formula, space group, system, functional, remark, result
Hf2NbCN2, I4mm, -, MACE-MPA-0 (machine-learned potential), without LO-TO splitting, maximum zone-center phonon frequency (no LO-TO splitting) 537 1/cm
Ti3Ta2NbC6, P3m1, +2.4% biaxial strain in the (0001) plane, DFT (LDA), -, density of electronic states g(E) within roughly 0.4 eV on either side of the Fermi level 0.302 states/eV per atom
PbSn, P4/mmm, -, r2SCAN+D3(BJ), -, ΔHf 0.15 eV/atom
trigonal V2SeTe3, No. 164, constrained to the W2SeTe3 lattice, PBE+D3(BJ), -, average nearest-neighbor distance 2.615 Å; average of the 6 shortest interatomic distances from the V site 2.634 Å
monoclinic Ca-Ag-Zn compound CaAgZn, No. 12, -, DFT-PBEsol, -, shortest center-to-vertex distance in the Ca coordination polyhedron 3.129 Å; longest Ca bond length in the first coordination shell 3.817 Å
CdTi2SnO6, R3, -, DFT-PBEsol, -, unit-cell parameter a 5.270 Å; unit-cell parameter c 15.40 Å; calculated density 5.689 g/cm³; average nearest-neighbor distance 1.966 Å; shortest center-to-vertex distance in the Ti coordination polyhedron 1.889 Å; longest Ti bond length in the first coordination shell 2.084 Å
monoclinic titanium niobium carbide TiNb5C5, No. 8, -, PET-OMat-S (machine-learned potential), without LO-TO splitting, maximum zone-center phonon frequency (no LO-TO splitting) 663 1/cm
ScPtCu4, F-43m, on the lattice of LuPtCu4, DFT (LDA), -, average nearest-neighbor distance 2.544 Å; average of the 16 shortest interatomic distances from the Sc site 2.858 Å